compound & space group & system & functional & remark & substitution energy [eV] \\
\hline
Ti$_{8}$Nb$_{2}$CrSb$_{5}$ & C2 & $\mathrm{Sn_{Sb}}$ (next to 2 Nb and 8 Ti), 1-in-10 replacement & DFT (r2SCAN) & - & 0.58 \\
Sc$_{4}$O & Pm$\bar{3}$m & $\mathrm{W_{Sc}}$ (12-fold site), 1-in-32 replacement & DFT (PBEsol) & - & 0.30 \\
Ga$_{2}$Al$_{4}$N$_{3}$P$_{3}$ & Cm & $\mathrm{Fe_{Ga}}$ (4-fold site), 1-in-4 replacement & DFT (PBEsol) & doubtful & 1.54 \\
Au$_{5}$Ga$_{2}$Ge$_{2}$ & C2/m & $\mathrm{Cd_{Ga}}$, 1-in-6 replacement & hybrid DFT (HSE06) & - & -0.01 \\
CuAl2-type Ta$_{2}$Ni & - & $\mathrm{Mg_{Ta}}$, 1-in-16 replacement & hybrid DFT (HSE06) & - & 1.33 \\
RuB2 & Pmmn & Ca substituting for Ru, 1 in 8 & DFT (r2SCAN) & - & 4.58 \\
Hf$_{4}$Ti$_{2}$Al$_{3}$C$_{3}$ & C2/c & $\mathrm{N_{C}}$ (site 2 of 2), 1-in-6 replacement & DFT (r2SCAN) & doubtful & -1.76 \\
TaNbW$_{4}$ & P$\bar{3}$m1 & $\mathrm{Ti_{Ta}}$, 1-in-6 replacement & DFT (r2SCAN) & - & 0.10 \\